crystal & space group & method & result \\
\hline
BeTlAlSe4 & I-4 & mBJ & hole mass (harmonic mean over directions) 0.465 m_e \\
Ba2CaH6 & Fm-3m & optB88-vdW & hole mass (harmonic mean over directions) 2.170 m_e; shear modulus (Hill average) 19.70 GPa; Young's modulus (Hill average) 47.86 GPa; elastic constant C11 64.57 GPa; elastic constant C12 9.64 GPa \\